DFT results

GGA-PBEsol run on ordered Sc0.5In0.5N [R-3m, no. 166], Zr_Sc, biaxial ε_∥ = +1.2% in (0001) ({111} in cubic indices), 25% Zr finished: lattice constant a = 3.291 Å, lattice constant c = 15.67 Å, mean distance from the doped site to its 6 nearest neighbours = 2.264 Å, change in volume per atom = 1.313 %
GGA-PBE run on InGa2As3 (indium gallium arsenide) [P3m1, no. 156] finished: lattice constant a = 4.174 Å, lattice constant c = 10.25 Å, density = 5.141 g/cm³, mean distance to the nearest neighbour = 2.522 Å, shortest distance between two atoms = 2.491 Å